At the HSE06 level, ScAlN2 (Pna21) shows a calculated least direct gap of 4.33 eV. According to r²SCAN+rVV10, tetragonal In₃IrSc₄ (#123) (remark: the magnetic order is undecided) has a largest atomic moment of 0.40 μB, a magnetisation of 0.07 T, a size of the spin polarisation at Fermi level of 25 % and a lead of parallel spins over the best other order of -1 meV per magnetic atom. According to HSE06, Sr16Y8Ta7NbO48 (I4/m) has a calculated band gap of 5.24 eV. According to r2SCAN, orthorhombic Au₂GaSr (#62) has a formation energy of -0.67 eV per atom. According to r²SCANh, tetragonal AlNaTe₂ (#140) has a formation energy of -0.86 eV per atom. According to r2SCAN, an interstitial Co atom in trigonal Ca₂GdO₃ (#164) has a change of the cell's net moment with one Co atom added of 1.66 μB. According to r2SCAN, Sc5Ga6 (Cmmm) has a calculated band gap of 0.00 eV. According to r2SCAN, PuAg2 (P6/mmm) has a shear modulus of 32 GPa and a Young's modulus of 85 GPa.